Simulation summary

Crystal & Case & Method & Remark & Result \\
\hline
amorphous In-Zn oxide (In:Zn = 1:3) & metal atom (of those within 4 Å) whose 1s level changes most at an O vacancy (charge +2) & LAK ΔSCF on r2SCAN geometries & not checked against measurements; a learned potential made the glass; some sites include a lasting rearrangement of the glass & 1-standard-deviation spread of the Zn 2p XPS chemical shift over the 15 sites at which that atom is zinc 0.21 eV \\
amorphous In-Zn oxide (In:Zn = 1:1) & nearest metal to an H on metal at interstitial H (charge -1) & r2SCAN ΔSCF & not checked against measurements; a learned potential made the glass; some sites may ionize in a larger cell; some sites include a lasting rearrangement of the glass; most sites probably have a lower form & 1-standard-deviation spread of the Zn 2p XPS chemical shift over the 10 sites at which that atom is zinc 0.27 eV \\
amorphous In-Ga-Zn oxide (In:Ga:Zn = 2:1:3) & nearest metal to an H on metal at interstitial H (charge -1) & r2SCAN ΔSCF & not checked against measurements; a learned potential made the glass; some sites aren't minima in HSE06; most sites probably have a lower form & 1-standard-deviation spread of the Zn 2p XPS chemical shift over the 4 sites at which that atom is zinc 0.45 eV \\
a-InGaZnO (In:Ga:Zn = 4:2:3) & metal with a share of the trapped electrons at an O vacancy holding one H (charge -1; with two electrons trapped on metals) & r2SCAN ΔSCF & not checked against measurements; a learned potential made the glass; most sites may ionize in a larger cell; most sites are probably less stable than at charge +1 & 1-standard-deviation spread of the Zn 2p XPS chemical shift over the 4 sites at which that atom is zinc 0.21 eV \\
a-InGaZnO (In:Ga:Zn = 3:1:1) & metal atom (of those within 4 Å) whose 1s level changes most at an O vacancy (charge +2) & r2SCAN ΔSCF & not checked against measurements; a learned potential made the glass; some sites include a lasting rearrangement of the glass & 1-standard-deviation spread of the Zn 2p XPS chemical shift over the 5 sites at which that atom is zinc 0.23 eV \\
a-InGaZnO (In:Ga:Zn = 1:3:6) & metal atom (of those within 4 Å) whose 1s level changes most at an O vacancy (charge +2) & r2SCAN ΔSCF & not checked against measurements; a learned potential made the glass; some sites aren't minima in HSE06; some sites include a lasting rearrangement of the glass & 1-standard-deviation spread of the Zn 2p XPS chemical shift over the 12 sites at which that atom is zinc 0.43 eV \\
a-InGaZnO (In:Ga:Zn = 3:1:2) & nearest metal to an H on metal at an O vacancy holding one H (charge -1; with two electrons trapped on metals) & r2SCAN ΔSCF & not checked against measurements; a learned potential made the glass; some sites may ionize in a larger cell; most sites are probably less stable than at charge +1 & 1-standard-deviation spread of the Zn 2p XPS chemical shift over the 4 sites at which that atom is zinc 0.15 eV \\
a-InGaZnO (In:Ga:Zn = 5:1:3) & metal atom (of those within 4 Å) whose 1s level changes most at an O vacancy (charge +2) & r2SCAN ΔSCF & not checked against measurements; a learned potential made the glass; most sites include a lasting rearrangement of the glass & 1-standard-deviation spread of the Zn 2p XPS chemical shift over the 6 sites at which that atom is zinc 0.46 eV \\
low-density amorphous InGaZnO₄ (5.24 g/cm³) & nearest metal to an H on metal at interstitial H (charge -1) & HSE06 ΔSCF on r2SCAN geometries & not checked against measurements; a learned potential made the glass; some sites aren't minima in HSE06; some sites include a lasting rearrangement of the glass; most sites probably have a lower form & 1-standard-deviation spread of the Zn 2p XPS chemical shift over the 12 sites at which that atom is zinc 0.33 eV \\
Ga-Zn-O in the amorphous phase (Ga:Zn at. ratio 1:2) & metal atom (of those within 4 Å) whose 1s level changes most at an O vacancy (charge +2) & r2SCAN ΔSCF & not checked against measurements; a learned potential made the glass; some sites include a lasting rearrangement of the glass & 1-standard-deviation spread of the Zn 2p XPS chemical shift over the 6 sites at which that atom is zinc 0.30 eV \\
a-InGaZnO (In:Ga:Zn = 5:1:6) & nearest metal to an H on metal at an O vacancy holding one H (charge +1) & LAK ΔSCF on r2SCAN geometries & not checked against measurements; a learned potential made the glass; some sites include a lasting rearrangement of the glass & 1-standard-deviation spread of the Zn 2p XPS chemical shift over the 4 sites at which that atom is zinc 0.13 eV \\
Ga-Zn-O in the amorphous phase (Ga:Zn at. ratio 1:5) & metal with a share of the trapped electrons at an O vacancy holding one H (charge -1; with two electrons trapped on metals) & r2SCAN ΔSCF & not checked against measurements; a learned potential made the glass; some sites may ionize in a larger cell; most sites are probably less stable than at charge +1 & 1-standard-deviation spread of the Zn 2p XPS chemical shift over the 9 sites at which that atom is zinc 0.36 eV \\